r²SCAN predicts that H in an interstitial position neighboring substitutional B on the Ga site in GaN (charge +1, Cs symmetry, local vibrational mode: the 11th highest of 13, in a phonon gap) (remark: its lab check passed, but had no case like this) has a harmonic wavenumber of 430 cm-1 and a harmonic local-mode frequency with boron-10 substituted for the defect's boron-11 atom of 434 cm-1.
r2SCAN+rVV10 gives the perovskite polymorph of CaTiO3 (Pm phase under (001) epitaxial strain of -2%, referred to pseudocubic axes a ≤ b) (remark: not checked against measurements) an average polar displacement of Ti along a of 0.000 Å, a mean polar displacement Δ_Ti along b of 0.000 Å and an average Ti polar off-centering along c of 0.091 Å.
transition-state theory with Eckart tunneling on PW6B95-D3(BJ)//ωB97X-D3(BJ) predicts that the gas-phase proton-transfer reaction GeH4 + CH3OH → GeH3OCH3 + H2 (remark: the same calculation in ωB97M-V missed its lab check on rates) has a log₁₀ of the rate coefficient in cm³ molecule⁻¹ s⁻¹ at 100 °C in the high-pressure limit of -36.9, a log₁₀ of the rate coefficient in cm³ molecule⁻¹ s⁻¹ at 200 °C in the high-pressure limit of -31.8, a log₁₀ of the rate coefficient in cm³ molecule⁻¹ s⁻¹ at 300 °C in the high-pressure limit of -28.4 and a log₁₀ of the rate coefficient in cm³ molecule⁻¹ s⁻¹ at 400 °C in the high-pressure limit of -26.0.
LAK ΔSCF on r2SCAN geometries predicts that an O atom (neighbours Zn at 1.91 Å (which has 3 O), In at 2.10 Å (5 O), In at 2.10 Å (4 O); 2.87 Å from the defect) at an O vacancy (charge 0; the missing O was bonded to 2 In, 1 Ga and 1 Zn; nearest metals Zn at 1.8 Å, Ga at 1.9 Å, In at 2.6 Å, In at 2.6 Å and Ga at 3.3 Å) in underdense amorphous InGaZnO4 of density 4.75 g/cm³ (remark: not checked against measurements; a learned potential made the glass) has an O 1s XPS binding energy shift vs. the mean over O atoms in the defect-free film of 0.15 eV.
r2SCAN+rVV10 gives the reaction Si-O + HBr → Si-Br + H-O of one molecule with one Si-O bond in amorphous organosilicate dielectric (SiCOH) averaging 0.67 methyl groups per silicon atom (simulated as Si27C18O45H54) (lowest among the bonds of this kind examined) (remark: this method missed its lab check on reaction energies; the glass is a bond-switching model) an energy of the product minus that of the free molecule plus the empty glass of -0.20 eV.
r2SCAN+rVV10 predicts that pseudomorphic Rh on Pd(100) (remark: this method missed its lab check on wetting; the program warned about an electronic state; the slab's magnetism may be an artefact) has a differential formation energy per atom of monolayer 2 (reference: unstrained bulk metal) of 0.00 eV and a differential formation energy per atom of monolayer 3 (reference: unstrained bulk metal) of 0.04 eV.
r²SCAN predicts that AlNi [Pm-3m] (shear plane (110), shear direction [001], remaining stresses zero) has a G (small strain) of 133 GPa.
rev-vdW-DF2 gives the band of the Si-O stretch of OH bonded to Si (mixed with the bend of OH bonded to Si; the lower in wavenumber of 2 such; one mode per cell) at the reacting site after the step H2O(g) → OH* + H* (at the two atoms of one dimer (bare Si and bare Si)) on pristine Si(001)(2×1) (2.4 nm² surface cell) (remark: not checked against measurements; the product may have lower forms) an integrated IR absorption intensity per cell, polarised along the surface normal of 72 km/mol.
RPBE on rescaled r2SCAN geometries gives an isolated 1.89 nm thick (111) slab of Al3Sc [Pm-3m] (8 layers of atoms, upper face decorated with ordered nitrogen adatoms (3.5 nm⁻²), J ∥ [10-1], T = 300 K) (remark: not checked against measurements) a ballistic conductance divided by width (Gb/W) of 8.46 G₀/nm, a ballistic conductance per unit cross-sectional area of 0.343 ×10¹⁵ S/m², an area-normalized ballistic conductance relative to bulk of 0.611, a conductivity relative to bulk at the same constant relaxation time of 0.339 and a ballistic conductance ratio G/G_clean (same crystallographic direction) of 0.905.
r2SCAN+rVV10//rev-vdW-DF2 predicts that the reaction step from N(CH3)2* and H2O* to HN(CH3)2* and OH* on the Mo(321) facet (remark: not checked against measurements) has a ΔE of reaction with adsorbates at infinite separation of -0.57 eV.
RPBE predicts that a single Ta adatom on the bare Ti termination of TiN(111) (adsorbed without reacting with the surface) (remark: the same calculation in r2SCAN+rVV10 missed its lab check; the program warned about an electronic state; the slab's magnetism may be an artefact) has an E_bind vs. free atom (> 0 if bound) of 5.53 eV.
r2SCAN+rVV10 gives one Ta atom on free-standing monolayer h-BN with a four-atom hole (one N and its three neighbours) (remark: not checked against measurements; the atom falls into the opening, which then holds it; leaving the opening costs more) a permeation barrier across the sheet, referenced to the landing site of 0.00 eV.
scalar-relativistic LDA predicts that an isolated pair of neutral Mg and Ga atoms (lowest electronic state found, head-on collision, by centre-of-mass energy) (remark: not checked against measurements) has a r_min at 1 eV of 2.009 Å, a r_min at 3 eV of 1.811 Å, a r_min at 10 eV of 1.476 Å, a r_min at 30 eV of 1.164 Å, a r_min at 100 eV of 0.887 Å and a r_min at 300 eV of 0.672 Å.
ωB97X-D3(BJ) predicts that gaseous NiF3⁺ (quintet, cation of: nickel trifluoride) (remark: a ground state's spin is unsure) has a Ni partial atomic charge (Hirshfeld) of 0.91 e, a least positive fluorine partial atomic charge (Hirshfeld) of -0.06 e, a most positive F net atomic charge by Hirshfeld partitioning of 0.21 e, a Hirshfeld spin population on the Ni atom of 2.08, a least positive Hirshfeld spin population of any fluorine atom of 0.44 and a maximum Hirshfeld net spin (α − β) at any one fluorine centre of 1.03.
r²SCAN gives an In atom (bonded to 5 O; to 6 O without the defect; 2.63 Å from the defect) at an O vacancy holding one H (charge +1; as H on metal; the missing O was bonded to 4 In; nearest metals In at 2.2 Å, In at 2.2 Å, In at 2.4 Å, In at 2.6 Å and In at 3.6 Å) in In2O3 in the amorphous phase (remark: not checked against measurements; a learned potential made the glass; includes a lasting rearrangement of the glass; without the cell's charged background, about 0.2 eV higher per unit of positive charge; with the core hole its sign may differ) an initial-state In 1s core-level shift (CLS) from the mean In binding energy in the defect-free film of -0.02 eV and an initial-state indium 1s core-electron binding energy minus that of the same atom without the defect of 0.01 eV.
optB88-vdW//rev-vdW-DF2 gives the reaction Ir(CF3C(O)CC(CF3)O)(CO)2* → Ir(CO)2* + CF3C(O)CC(CF3)O* on Ir(211) (remark: the same calculation in rev-vdW-DF2 missed its lab check) an Ea from the adsorbed reactant of 0.06 eV.